Calculations on Sn4Ge2Se3Te3 (space group P2/m) with SCAN yield a computed band gap of 0.0 eV. Calculations on Cs3AsO2S2 (space group Imm2) with HSE06 hybrid DFT yield a computed band gap of 4.1 eV. With vdW-DF-C09, we obtain for IrCu7 (space group P4/mmm, no. 123) (shear strain of +1.8% between the [100] and [001] directions) a computed band gap of 0.0 eV. Calculations on Zr3CoPd2Ge3 (space group Amm2, no. 38) (constrained to the Ti3CoPd2Ge3 lattice) with GGA-PBEsol yield a computed band gap of 0.0 eV. With HSE06 hybrid DFT, we obtain for ScTiIr2 (space group P4/mmm, no. 123) a computed band gap of 0.0 eV. Calculations on wurtzite BP (shear strain of +2.25% between the [1-100] and [11-20] directions) with PBE0-1/3 yield a computed band gap of 2.8 eV. Experimentally, unstrained BP (adamantine, F-43m) has a band gap of 2.0 eV (300 K). With DD-RSH-CAM, we obtain for GaAl3P2Sb2 (space group Amm2) a computed band gap of 1.1 eV. With TASK, we obtain for SiSe2 (space group Ibam, no. 72) (2 GPa) a computed band gap of 2.7 eV. Experiment gives SiSe2 (phase not stated) at ambient pressure a band gap of 2.4 eV.